DFT results

We ran rVV10 on C12H11Cl3CoN6 (P-1) (at a pressure of 3 GPa) (remark: without LO-TO splitting) and found that its highest optical phonon frequency at Γ is 3189 cm^-1.
When Ta5VIrSb (Pmm2) is calculated with DFT-PBEsol (remark: without LO-TO splitting), the highest optical phonon frequency at Γ is 264 cm^-1.
When Ba2CaN2 (I4/mmm) is calculated with PET-OMAD-S (machine-learned potential) (remark: without LO-TO splitting), the highest optical phonon frequency at Γ is 434 cm^-1.
We ran PET-OMat-S (machine-learned potential) on MgTiPt6 (P4/mmm) (remark: without LO-TO splitting) and found that its highest optical phonon frequency at Γ is 278 cm^-1.
When AlSr2NbO6 (P4/mmm) is calculated with MACE-MPA-0 (machine-learned potential) (remark: without LO-TO splitting), the highest optical phonon frequency at Γ is 695 cm^-1.
When Sc2AuGe3 (P3m1) is calculated with PET-MAD-S 1.6 (machine-learned potential) (remark: without LO-TO splitting), the highest optical phonon frequency at Γ is 245 cm^-1.
When ordered ZrI2.5Cl0.5 (Amm2) is calculated with PET-OMat-S+D3(BJ) (machine-learned potential) (remark: without LO-TO splitting), the highest optical phonon frequency at Γ is 281 cm^-1.
When AgLi2InF6 (R3) is calculated with SevenNet-0 (machine-learned potential) (remark: without LO-TO splitting), the highest optical phonon frequency at Γ is 437 cm^-1.
When AmBr2 (P2_1/c) is calculated with DFT-r2SCAN (remark: without LO-TO splitting), the highest optical phonon frequency at Γ is 143 cm^-1.
We ran rVV10 on SbO2IF8 (P21/c) (at 6 GPa) (remark: without LO-TO splitting) and found that its highest optical phonon frequency at Γ is 764 cm^-1.
We ran PET-OMat-S (machine-learned potential) on WHfSi3C5 (P3m1) (remark: without LO-TO splitting) and found that its highest optical phonon frequency at Γ is 843 cm^-1.
When C20H10N4S2 (P-1) is calculated with rVV10 (remark: without LO-TO splitting), the highest optical phonon frequency at Γ is 3184 cm^-1.
We ran PET-OMat-S (machine-learned potential) on Ta7Fe (Im-3m) (remark: without LO-TO splitting) and found that its highest optical phonon frequency at Γ is 179 cm^-1.
When Mn5S6 (P-31c) is calculated with SevenNet-l3i5 (machine-learned potential) (remark: not the ground state; without LO-TO splitting), the highest optical phonon frequency at Γ is 298 cm^-1.
When TaNbIr10 (C2/m) is calculated with DFT-HSE06 (remark: without LO-TO splitting), the highest optical phonon frequency at Γ is 232 cm^-1.
When TiCo2Sn (P4/mmm) ((001) biaxial strain, ε = +0.5%) is calculated with DFT-PBEsol (remark: without LO-TO splitting), the highest optical phonon frequency at Γ is 273 cm^-1.